| Formula | System | Theory | Remark | Solid-minus-gas difference in arsenic 3d binding energy, taken from the top of the valence band of amorphous Si$_3$N$_4$ for the solid and from the vacuum level for AsH$_3$ gas [eV] |
|---|---|---|---|---|
| SiO$_2$/Si$_3$N$_4$ interface | added As atom (bonded to 1 O at 1.80 Å and 2 N at 1.81 to 2.04 Å; 0.4 Å into the amorphous Si3N4 from the interface) at a Si dangling bond (backed by two N and one O) with As in place of the Si (charge 0; 0.4 Å into the amorphous Si3N4 from the interface) in a stack | PBEsol ΔSCF on HSE06 geometries | atoms' shifts narrowly missed their lab check; one small model of the interface | -5.93 |